Simulation summary

- ZnMo2O7 in P21: r²SCAN (remark: without LO-TO splitting) highest Γ-point phonon frequency 988 cm^-1
- Ba4V2O8Te in C2/m: r²SCAN bulk modulus B 43 GPa
- SnO2 in Pbca: r2SCAN+rVV10 enthalpy of formation -1.89 eV/atom; vs observed: SnO2 (tetragonal, P42/mnm): formation enthalpy = -577.63 kJ/mol (298 K)
- C14 W2Co3Si: r²SCAN cell volume per atom 11.8 Å^3/atom